1. MnSe (manganese selenide) (space group I-4m2, no. 119), biaxial ε∥ = -3.6%, (110) plane: PBE maximum phonon frequency at Γ (simulation cell) 224.2 cm^-1, max. atomic spin moment ms 4.086 μB, strain energy Es 7.996 meV per atom, mean in-plane stress (negative in compression) -1.472 GPa
2. KLiNb2O6 (space group R3m), R3m order with 70% unlike pairs: SevenNet-l3i5 (machine-learned potential) maximum phonon frequency at Γ (simulation cell) 883.9 cm^-1, energy relative to the R3 ordering 189.7 meV per atom
3. B2NP (space group Pmm2, no. 25): GFN1-xTB (tight binding) maximum phonon frequency at Γ (simulation cell) 1182 cm^-1
4. ZnMnPb2O4 (space group P4/mmm, no. 123): PET-OMat-S (machine-learned potential) (remark: not the ground state) maximum phonon frequency at Γ (simulation cell) 680.9 cm^-1